First-principles data

crystal; symmetry; system; method; remark; result
4H-carborundum; P6_3mc; P on the C site complexed with a H interstitial (P_C–H_i), C_h site, net magnetic moment 0 μB at q = +2 and 1 μB at q = +1, not the lowest-energy form but a metastable one at q = +2; DFT-r2SCAN; "one charge is never the lowest (negative U); the pair isn't bound at some charges; one vibration describes it poorly; from an extrapolated curve; such values missed their lab check"; Huang-Rhys parameter for charge state +1, from the relaxed geometry of charge state +2 21
monoclinic indium gallium zinc oxide; P2/m; Zn-on-Ga antisite complexed with a Ga vacancy (Zn_Ga–V_Ga), cation-ordered cell, M = 1 μB at charge -1, M = 0 μB at charge -2; DFT-HSE06; "one charge is never the lowest (negative U); the spin is unsure; the pair isn't bound at some charges; one vibration describes it poorly; such values missed their lab check"; "Huang-Rhys parameter for charge state -1, from the relaxed geometry of charge state -2 72; energy of the effective phonon mode at charge -1, 1D configuration coordinate for the -1/-2 transition 18 meV; Huang-Rhys parameter for charge state -2, from the relaxed geometry of charge state -1 75; energy of the effective phonon mode at charge -2, 1D configuration coordinate for the -1/-2 transition 19 meV; emission linewidth at 0 K for hole capture by the -2 charge state 0.40 eV"
alpha-quartz SiO2; P3221; P on Si's site next to interstitial H, net spin 1 μB at charge +1 and 0 μB at charge 0, in a metastable form at charge +1; HISS; "one charge is never the lowest (negative U); one vibration describes it poorly; such values missed their lab check"; "Huang-Rhys parameter for charge state +1, from the relaxed geometry of charge state 0 74; energy of the effective phonon mode at charge +1, 1D configuration coordinate for the +1/0 transition 39 meV; Huang-Rhys parameter for charge state 0, from the relaxed geometry of charge state +1 45; energy of the effective phonon mode at charge 0, 1D configuration coordinate for the +1/0 transition 87 meV; emission FWHM at 0 K for electron capture in charge state +1 0.57 eV"